Simulation summary

* Ni4InGa5 (Cm): PBEsol average of the 11 shortest interatomic distances from the Ni site 2.561 angstrom